{"compound": "monoclinic ZrO2", "space_group": "P21/c, monoclinic", "system": "strontium–niobium defect pair (Sr_Zr–Nb_Zr)", "method": "r²SCAN", "remark": "the host may rearrange around Nb_Zr–Sr_Zr(+1)", "(+/-) defect level above the top of the valence band [eV]": 0.32}